Simulation summary

PET-OMat-S (machine-learned potential) gives KCoO2 [Cmme] (-2% biaxial strain in the (110) plane) a strain-induced change in total energy of 5.602 meV per atom and a mean in-plane stress σ<sub>∥</sub> (positive = tensile) of -3.174 GPa. PET-OMat-S (machine-learned potential) gives Ge5Sn3 [P3m1] (-2% biaxial strain in the (11-20) plane) a strain-induced change in total energy of 7.316 meV per atom and a mean in-plane stress σ<sub>∥</sub> (positive = tensile) of -2.107 GPa. PET-OMat-S+D3(BJ) (machine-learned potential) gives LiInTe2 [R3m] (+2% biaxial strain in the (0001) plane, other dimensions held) a strain-induced change in total energy of 5.321 meV per atom and a mean in-plane stress σ<sub>∥</sub> (positive = tensile) of 1.296 GPa. SevenNet-l3i5 (machine-learned potential) predicts that HfWN2 [P-6m2] (-1% biaxial strain in the (10-10) plane) has a strain-induced change in total energy of 3.097 meV per atom and a mean in-plane stress σ<sub>∥</sub> (positive = tensile) of -4.278 GPa.